Simulation summary

Mo/o-Hf$_{0.5}$Zr$_{0.5}$O$_{2}$/Mo stack in short circuit ((001)-oriented Pca2_1 film, (110)-oriented metal), 8 cation planes thick, ordered alloy, bcc Mo strained to fit the film, abrupt single-domain model, polarization counted from cubic fluorite, with 1/2 O removed and 1/2 F added for each outermost cation at its top interface, polarized away from the top interface | r2SCAN+rVV10 (remark: not checked against measurements) | out-of-plane electric field in the film (negative when opposite to the polarization): -0.7 MV/cm
ferroelectric orthorhombic (Pca2_1) HfO$_{2}$(111) sandwiched between short-circuited N-terminated VN(111) electrodes, d = 6 cation planes, B1-phase VN strained to be commensurate with the film, one domain, abrupt junctions, P referred to the cubic fluorite parent phase | r2SCAN+rVV10 (remark: not checked against measurements; the electrode is strained by up to 7.3%; an electrode reconstructed; sensitive to the k-mesh; sensitive to spin) | out-of-plane electric field in the film (negative when opposite to the polarization): 1.4 MV/cm
tetragonal-phase (P4mm) PbTiO$_{3}$(001) with SrO-terminated SrRuO$_{3}$(001) top and bottom contacts shorted together, 17 cation planes thick, ending in TiO2, cubic perovskite SrRuO3 strained to fit the film, abrupt single-domain model, with Zr in place of all the outermost cations at its top interface, polarized away from the top interface | RPBE on r2SCAN+rVV10 geometries (remark: not checked against measurements; sensitive to spin; carriers spilled into the film in r2SCAN+rVV10, so barriers and fields reflect a pinned band edge, not the interface) | out-of-plane electric field in the film (negative when opposite to the polarization): -3.4 MV/cm
short-circuited Al(111)/wurtzite Al$_{0.67}$Sc$_{0.33}$N(0001)/Al(111) capacitor, 8 cation planes thick, ordered alloy with zigzag chains of the rarer cation, fcc Al strained to fit the film, abrupt single-domain model, with 1 N removed and 1 O added for each outermost cation at its top interface, polarized away from the top interface | TASK on r2SCAN+rVV10 geometries (remark: not checked against measurements) | out-of-plane electric field in the film (negative when opposite to the polarization): 3.3 MV/cm
tetragonal-phase (P4mm) KNbO$_{3}$(001) with SrO-terminated SrIrO$_{3}$(001) top and bottom contacts shorted together, ferroelectric thickness 17 cation layers, NbO$_{2}$ terminal planes, cubic perovskite SrIrO$_{3}$ contacts strained to match the film, ideally abrupt interfaces, one domain | PBEsol on r2SCAN+rVV10 geometries (remark: not checked against measurements; sensitive to the k-mesh; carriers spilled into the film in r2SCAN+rVV10, so barriers and fields reflect a pinned band edge, not the interface) | out-of-plane electric field in the film (negative when opposite to the polarization): -1.4 MV/cm
orthorhombic (Pca2_1) Hf$_{0.5}$Zr$_{0.5}$O$_{2}$(001) ferroelectric capacitor with Ti-terminated TiN(111) electrodes at zero bias, 8 cation planes thick, ordered alloy, at -2% biaxial strain, rock-salt TiN strained to fit the film, abrupt single-domain model, polarization counted from cubic fluorite | RPBE on r2SCAN+rVV10 geometries (remark: not checked against measurements) | out-of-plane electric field in the film (negative when opposite to the polarization): -2.0 MV/cm
a shorted capacitor of wurtzite GaN (0001) between Ti-ended TiN(111) electrodes, 8 cation planes thick, rock-salt TiN strained to fit the film, abrupt single-domain model | PBEsol in Quantum ESPRESSO on r2SCAN+rVV10 geometries (remark: not checked against measurements; the electrode is strained by up to 6.6%; carriers spilled into the film in r2SCAN+rVV10, so barriers and fields reflect a pinned band edge, not the interface) | out-of-plane electric field in the film (negative when opposite to the polarization): 3.1 MV/cm
a shorted capacitor of wurtzite ZnO (0001) between O-ended RuO2(101) electrodes, 8 cation planes thick, rutile RuO2 strained to fit the film, abrupt single-domain model | PBEsol on r2SCAN+rVV10 geometries (remark: not checked against measurements; carriers spilled into the film in r2SCAN+rVV10, so barriers and fields reflect a pinned band edge, not the interface) | out-of-plane electric field in the film (negative when opposite to the polarization): -5.9 MV/cm